Crystal; Space group; Functional; Result
Ba4CuSb3O12; Im-3m, cubic; r2SCAN; "Vzz(Ba) -2.62 ×10²¹ V/m²; (Vxx − Vyy)/Vzz at the Ba site 0.00; magnitude of e²qQ/h at the Ba site 15.0 MHz; highest ν_NQR(Ba) 7.48 MHz; Vzz(Cu) 0.00 ×10²¹ V/m²; Vzz(Sb) -24.4 ×10²¹ V/m²"
TiIr6Ga5; Immm, orthorhombic; r2SCAN; "Vzz(Ti) -1.00 ×10²¹ V/m²; (Vxx − Vyy)/Vzz at the Ti site 0.62; magnitude of e²qQ/h at the Ti site 5.95 MHz; highest ν_NQR(Ti) 1.22 MHz"
Na4FeI6F; F-43m; r2SCAN+U+rVV10; "Vzz(I) 40.9 ×10²¹ V/m²; (Vxx − Vyy)/Vzz at the I site 0.54; magnitude of e²qQ/h at the I site 680 MHz; highest ν_NQR(I) 194 MHz; Vzz(F) 0.00 ×10²¹ V/m²"
La6Ag2Zn; P-3m1, trigonal; r2SCAN; "Vzz(Ag) 1.92 ×10²¹ V/m²; (Vxx − Vyy)/Vzz at the Ag site 0.00; Vzz(Zn) 1.73 ×10²¹ V/m²; (Vxx − Vyy)/Vzz at the Zn site 0.00; magnitude of e²qQ/h at the Zn site 5.09 MHz; highest ν_NQR(Zn) 1.53 MHz"
La2RhCu3; Pmm2; r2SCAN; "Vzz(Rh) 6.18 ×10²¹ V/m²; (Vxx − Vyy)/Vzz at the Rh site 0.21"
SrCu2GeP; I4mm, tetragonal; r2SCAN; "Vzz(Sr) 0.17 ×10²¹ V/m²; (Vxx − Vyy)/Vzz at the Sr site 0.00; magnitude of e²qQ/h at the Sr site 1.27 MHz; highest ν_NQR(Sr) 0.211 MHz; Vzz(Cu) 0.97 ×10²¹ V/m²; (Vxx − Vyy)/Vzz at the Cu site 0.42"
FePd15Sn4; P4/mmm, tetragonal; r2SCAN; "Vzz(Fe) 0.69 ×10²¹ V/m²; (Vxx − Vyy)/Vzz at the Fe site 0.00"
Sc2TiN3; I4/mmm, tetragonal; r2SCAN; "Vzz(Sc) 1.12 ×10²¹ V/m²; (Vxx − Vyy)/Vzz at the Sc site 0.00; magnitude of e²qQ/h at the Sc site 5.96 MHz; highest ν_NQR(Sc) 1.28 MHz; Vzz(Ti) -3.73 ×10²¹ V/m²; (Vxx − Vyy)/Vzz at the Ti site 0.00"
FrPd2F5; Imma, orthorhombic; r2SCAN; "Vzz(Fr) 12.0 ×10²¹ V/m²; (Vxx − Vyy)/Vzz at the Fr site 0.91"
K2NiBr2Cl4; I4/mmm, tetragonal; r2SCAN+U+rVV10; "Vzz(K) 0.168 ×10²¹ V/m²; (Vxx − Vyy)/Vzz at the K site 0.00; magnitude of e²qQ/h at the K site 0.244 MHz; highest ν_NQR(K) 0.122 MHz; Vzz(Ni) -1.25 ×10²¹ V/m²; (Vxx − Vyy)/Vzz at the Ni site 0.00"
CuCoGaF6; P-31c; r2SCAN+U; "Vzz(Cu) 0.156 ×10²¹ V/m²; (Vxx − Vyy)/Vzz at the Cu site 0.00; magnitude of e²qQ/h at the Cu site 0.830 MHz; highest ν_NQR(Cu) 0.415 MHz; Vzz(Co) 9.54 ×10²¹ V/m²; (Vxx − Vyy)/Vzz at the Co site 0.00"
Li3CeSe3; R-3; r2SCAN; "Vzz(Li) -0.03 ×10²¹ V/m²; (Vxx − Vyy)/Vzz at the Li site 0.24; magnitude of e²qQ/h at the Li site 0.029 MHz; highest ν_NQR(Li) 0.014 MHz; Vzz(Se) 2.93 ×10²¹ V/m²; (Vxx − Vyy)/Vzz at the Se site 0.27"